Calculated properties

full-Heusler HfNi2Sn, DFT-r2SCAN optimised crystal structure
functional: LAK
Fermi velocity averaged over the Fermi surface: 4.67 ×10⁵ m/s

gas-phase dissociation Te(iPr) → Te + iPr
functional: B2GP-PLYP-D3(BJ)//ωB97X-D3(BJ)
remark: not checked against measurements; a structure keeps a stray imaginary mode
bond dissociation energy (BDE) at 0 K: 2.05 eV

Al adatom on free-standing 1H-MoS2 monolayer with a θ = 21.8° 5-7 tilt GB featuring S-S bonds
functional: rev-vdW-DF2 on r2SCAN+rVV10 geometries
remark: the same calculation in r2SCAN+rVV10 missed its lab check; the highest hop lies on one face, not in the crossing
saddle-point energy for permeation relative to the free atom: -2.30 eV
saddle-point energy for permeation through the sheet, relative to an adatom on the pristine sheet: -0.80 eV

a-InGaZnO (In:Ga:Zn = 1:4:1), Ga atom (bonded to 4 O; 2.92 Å from the defect) at an O vacancy (charge +2; the missing O was bonded to 1 In and 2 Ga; nearest metals Ga at 2.4 Å, In at 2.5 Å, Ga at 2.9 Å, Ga at 2.9 Å and Ga at 3.3 Å)
functional: DFT (r2SCAN)
remark: not checked against measurements; a learned potential made the glass; without the cell's charged background, about 0.2 eV higher per unit of positive charge; with the core hole its sign may differ
Ga 1s XPS binding energy shift (initial-state approximation) referenced to the mean of all Ga sites in the defect-free film: 1.00 eV
initial-state ΔBE(Ga 1s) vs. the same atom without the defect: 0.80 eV